DFT results

CaAg$_2$ [P6/mmm] by r2SCAN meta-GGA -> g(E$_F$) 0.35 per eV per atom
Hf$_6$IrTe$_2$ [P$\bar{6}$2m] by r2SCAN meta-GGA -> g(E$_F$) 0.51 per eV per atom
Hf$_6$RhSb$_2$ [P$\bar{6}$2m] by r2SCAN meta-GGA -> g(E$_F$) 0.51 per eV per atom
MnNiSi$_2$ [P2$_1$] by r2SCAN meta-GGA -> g(E$_F$) 0.18 per eV per atom
ordered Ta$_{0.75}$Nb$_{0.25}$ [P4/mmm] by r2SCAN meta-GGA -> g(E$_F$) 1.31 per eV per atom
ZrTi$_2$Al [Amm2] by r2SCAN meta-GGA -> g(E$_F$) 0.55 per eV per atom
Ni$_6$Ge$_2$As [P$\bar{6}$2m] by r2SCAN meta-GGA -> g(E$_F$) 0.22 per eV per atom
Sc$_6$As$_2$TeSe$_3$ [C2/m] by r2SCAN meta-GGA -> g(E$_F$) 0.42 per eV per atom
HfVW [Imma] by r2SCAN meta-GGA -> g(E$_F$) 1.33 per eV per atom
HfZnGa [P6$_3$/mmc] by r2SCAN meta-GGA -> g(E$_F$) 0.31 per eV per atom
Sc7GaS5 [Cmcm] by r2SCAN meta-GGA -> g(E$_F$) 0.60 per eV per atom
CePuAl4 [F-43m] by r2SCAN meta-GGA -> g(E$_F$) 0.70 per eV per atom
CaPt$_4$P$_2$ [P4$_2$/mnm] by r2SCAN meta-GGA -> g(E$_F$) 0.37 per eV per atom
Cu2PuS3 [P21/m] by r2SCAN+rVV10 -> g(E$_F$) 0.31 per eV per atom
TiPtSi [Pnma] by r2SCAN meta-GGA -> g(E$_F$) 0.14 per eV per atom
Ca$_3$Ag$_3$In [C2/m] by r2SCAN meta-GGA -> g(E$_F$) 0.57 per eV per atom
SrMgAgSn$_2$ [I$\bar{4}$m2] by r2SCAN meta-GGA -> g(E$_F$) 0.22 per eV per atom
CuAuZn2 [I4/mmm] by r2SCAN meta-GGA -> g(E$_F$) 0.24 per eV per atom
PbPdO$_2$ (lead palladium oxide) [Imma] by r2SCAN meta-GGA -> g(E$_F$) 0.014 per eV per atom
Ca$_2$Cu$_3$Ga$_2$ [C2/m] by r2SCAN meta-GGA -> g(E$_F$) 0.39 per eV per atom
AuSn [I4/mmm] by r2SCAN meta-GGA -> g(E$_F$) 0.45 per eV per atom
Y$_3$Co$_8$Sn$_4$ [P6$_3$mc] by r2SCAN meta-GGA -> g(E$_F$) 0.56 per eV per atom
Ta$_4$MoOSe$_9$ [R3m] by r2SCAN+rVV10 -> g(E$_F$) 0.43 per eV per atom
Ag$_9$Zn$_2$Sn [P4/mmm] by r2SCAN meta-GGA -> g(E$_F$) 0.24 per eV per atom